Computed values

G0W0@ωB97X-D3(BJ)//ωB97X-D3(BJ) run on gaseous MoCp2(NH2), name: amidobis(cyclopentadienyl)molybdenum (remark: not checked against measurements) finished: electron binding energy of occupied level 1, numbered downward from the highest with degenerate levels taken together = 5.2 eV, electron binding energy of occupied level 2, numbered downward from the highest with degenerate levels taken together = 5.7 eV, electron binding energy of occupied level 3, numbered downward from the highest with degenerate levels taken together = 6.0 eV, electron binding energy of occupied level 4, numbered downward from the highest with degenerate levels taken together = 7.9 eV, electron binding energy of occupied level 5, numbered downward from the highest with degenerate levels taken together = 8.9 eV, electron binding energy of occupied level 6, numbered downward from the highest with degenerate levels taken together = 9.0 eV
G0W0@ωB97X-D3(BJ)//ωB97X-D3(BJ) run on gaseous Ir(MeCp)2, name: bis(methylcyclopentadienyl)iridium (remark: not checked against measurements) finished: electron binding energy of occupied level 1, numbered downward from the highest with degenerate levels taken together = 4.2 eV, electron binding energy of occupied level 2, numbered downward from the highest with degenerate levels taken together = 7.4 eV, electron binding energy of occupied level 3, numbered downward from the highest with degenerate levels taken together = 7.7 eV, electron binding energy of occupied level 4, numbered downward from the highest with degenerate levels taken together = 7.7 eV, electron binding energy of occupied level 5, numbered downward from the highest with degenerate levels taken together = 7.9 eV, electron binding energy of occupied level 6, numbered downward from the highest with degenerate levels taken together = 8.0 eV
G0W0@ωB97X-D3(BJ)//ωB97X-D3(BJ) run on gaseous BaMe, name: methylbarium (remark: not checked against measurements) finished: electron binding energy of occupied level 1, numbered downward from the highest with degenerate levels taken together = 4.8 eV, electron binding energy of occupied level 2, numbered downward from the highest with degenerate levels taken together = 7.4 eV, electron binding energy of occupied level 3, numbered downward from the highest with degenerate levels taken together = 11.9 eV, electron binding energy of occupied level 4, numbered downward from the highest with degenerate levels taken together = 19.7 eV
G0W0@ωB97X-D3(BJ)//ωB97X-D3(BJ) run on gaseous ReO2Cl3, name: trichlorodioxorhenium (remark: not checked against measurements) finished: electron binding energy of occupied level 1, numbered downward from the highest with degenerate levels taken together = 11.1 eV, electron binding energy of occupied level 2, numbered downward from the highest with degenerate levels taken together = 12.0 eV, electron binding energy of occupied level 3, numbered downward from the highest with degenerate levels taken together = 12.1 eV, electron binding energy of occupied level 4, numbered downward from the highest with degenerate levels taken together = 12.1 eV, electron binding energy of occupied level 5, numbered downward from the highest with degenerate levels taken together = 12.5 eV, electron binding energy of occupied level 6, numbered downward from the highest with degenerate levels taken together = 12.8 eV
G0W0@ωB97X-D3(BJ)//ωB97X-D3(BJ) run on gaseous BCl(NMe2)2, name: chlorobis(dimethylamino)borane finished: electron binding energy of occupied level 1, numbered downward from the highest with degenerate levels taken together = 8.5 eV, electron binding energy of occupied level 2, numbered downward from the highest with degenerate levels taken together = 9.7 eV, electron binding energy of occupied level 3, numbered downward from the highest with degenerate levels taken together = 11.1 eV, electron binding energy of occupied level 4, numbered downward from the highest with degenerate levels taken together = 11.8 eV, electron binding energy of occupied level 5, numbered downward from the highest with degenerate levels taken together = 12.8 eV, electron binding energy of occupied level 6, numbered downward from the highest with degenerate levels taken together = 13.2 eV
G0W0@ωB97X-D3(BJ)//ωB97X-D3(BJ) run on gaseous CH2ClI, name: chloroiodomethane finished: electron binding energy of occupied level 1, numbered downward from the highest with degenerate levels taken together = 10.0 eV, electron binding energy of occupied level 2, numbered downward from the highest with degenerate levels taken together = 11.4 eV, electron binding energy of occupied level 3, numbered downward from the highest with degenerate levels taken together = 11.8 eV, electron binding energy of occupied level 4, numbered downward from the highest with degenerate levels taken together = 14.0 eV, electron binding energy of occupied level 5, numbered downward from the highest with degenerate levels taken together = 15.3 eV, electron binding energy of occupied level 6, numbered downward from the highest with degenerate levels taken together = 16.6 eV
G0W0@ωB97X-D3(BJ)//ωB97X-D3(BJ) run on gaseous SiH3(nBu), name: butylsilane finished: electron binding energy of occupied level 1, numbered downward from the highest with degenerate levels taken together = 10.8 eV, electron binding energy of occupied level 2, numbered downward from the highest with degenerate levels taken together = 12.0 eV, electron binding energy of occupied level 3, numbered downward from the highest with degenerate levels taken together = 12.1 eV, electron binding energy of occupied level 4, numbered downward from the highest with degenerate levels taken together = 12.2 eV, electron binding energy of occupied level 5, numbered downward from the highest with degenerate levels taken together = 12.4 eV, electron binding energy of occupied level 6, numbered downward from the highest with degenerate levels taken together = 13.1 eV
G0W0@ωB97X-D3(BJ)//ωB97X-D3(BJ) run on gaseous La(OH)(OEt)2, name: diethoxo(hydroxo)lanthanum (remark: not checked against measurements) finished: electron binding energy of occupied level 1, numbered downward from the highest with degenerate levels taken together = 9.4 eV, electron binding energy of occupied level 2, numbered downward from the highest with degenerate levels taken together = 9.6 eV, electron binding energy of occupied level 3, numbered downward from the highest with degenerate levels taken together = 10.5 eV, electron binding energy of occupied level 4, numbered downward from the highest with degenerate levels taken together = 12.7 eV, electron binding energy of occupied level 5, numbered downward from the highest with degenerate levels taken together = 13.0 eV, electron binding energy of occupied level 6, numbered downward from the highest with degenerate levels taken together = 13.4 eV
G0W0@ωB97X-D3(BJ)//ωB97X-D3(BJ) run on gaseous Au(NH3), name: amminegold (remark: not checked against measurements) finished: electron binding energy of occupied level 1, numbered downward from the highest with degenerate levels taken together = 6.8 eV, electron binding energy of occupied level 2, numbered downward from the highest with degenerate levels taken together = 8.9 eV, electron binding energy of occupied level 3, numbered downward from the highest with degenerate levels taken together = 9.6 eV, electron binding energy of occupied level 4, numbered downward from the highest with degenerate levels taken together = 9.8 eV, electron binding energy of occupied level 5, numbered downward from the highest with degenerate levels taken together = 10.0 eV, electron binding energy of occupied level 6, numbered downward from the highest with degenerate levels taken together = 13.0 eV
G0W0@ωB97X-D3(BJ)//ωB97X-D3(BJ) run on gaseous SnCl3I, name: trichloroiodotin finished: electron binding energy of occupied level 1, numbered downward from the highest with degenerate levels taken together = 10.8 eV
G0W0@ωB97X-D3(BJ)//ωB97X-D3(BJ) run on gaseous GeEtCl, name: chloro(ethyl)germanium finished: electron binding energy of occupied level 1, numbered downward from the highest with degenerate levels taken together = 9.0 eV, electron binding energy of occupied level 2, numbered downward from the highest with degenerate levels taken together = 11.5 eV, electron binding energy of occupied level 3, numbered downward from the highest with degenerate levels taken together = 11.9 eV, electron binding energy of occupied level 4, numbered downward from the highest with degenerate levels taken together = 13.0 eV, electron binding energy of occupied level 5, numbered downward from the highest with degenerate levels taken together = 13.5 eV, electron binding energy of occupied level 6, numbered downward from the highest with degenerate levels taken together = 14.7 eV
G0W0@ωB97X-D3(BJ)//ωB97X-D3(BJ) run on gaseous VO(OH)3, name: trihydroxooxovanadium (remark: not checked against measurements) finished: electron binding energy of occupied level 1, numbered downward from the highest with degenerate levels taken together = 11.6 eV, electron binding energy of occupied level 2, numbered downward from the highest with degenerate levels taken together = 12.3 eV, electron binding energy of occupied level 3, numbered downward from the highest with degenerate levels taken together = 12.7 eV, electron binding energy of occupied level 4, numbered downward from the highest with degenerate levels taken together = 13.1 eV, electron binding energy of occupied level 5, numbered downward from the highest with degenerate levels taken together = 13.8 eV, electron binding energy of occupied level 6, numbered downward from the highest with degenerate levels taken together = 14.2 eV